cubic ordered Sn0.75Si0.25C in P-43m | GLLB-SC | electron effective mass 0.26 electron masses
monoclinic ScCu2InO4 in C2/m, (010)-plane biaxial strain: +1% | DFT (PBEsol) | electron effective mass 0.50 electron masses